Crystal; Space group; System; Functional; Remark; Result
GaAl3P4; P-43m; substitutional Cu impurity at the Ga site, an ordered alloy; r2SCAN; the spin is unsure; "number of unpaired electrons per defect of charge +1 3; number of unpaired electrons per defect of charge 0 2; number of unpaired electrons per defect of charge -1 1; number of unpaired electrons per defect of charge -2 0.0; Cu local moment for q = +1 (PAW sphere) 0.50 μ_B; Cu local moment for q = 0 (PAW sphere) 0.41 μ_B"
InAlP2; P-4m2; Fe on Al's site; r2SCAN; -; "number of unpaired electrons per defect of charge 0 5; number of unpaired electrons per defect of charge -1 4; number of unpaired electrons per defect of charge -2 3; Fe local moment for q = 0 (PAW sphere) 3.59 μ_B; Fe local moment for q = -1 (PAW sphere) 3.24 μ_B; Fe local moment for q = -2 (PAW sphere) 2.63 μ_B"
Al8SbAs7; F-43m; substitutional Nb impurity at the Al site, an ordered alloy, on the 16e site with 4 As neighbours at a mean 2.48 Å; r2SCAN; the spin is unsure; "number of unpaired electrons per defect of charge +2 0.0; number of unpaired electrons per defect of charge +1 1; number of unpaired electrons per defect of charge 0 2; Nb local moment for q = +1 (PAW sphere) 0.78 μ_B; Nb local moment for q = 0 (PAW sphere) 1.39 μ_B"